PET-OMat-S (machine-learned potential) predicts that a Sn substitutional on Mg in Zr2MgN3 in Pnma, orthorhombic (1 in 8) has a ΔE_sub of 4.27 eV.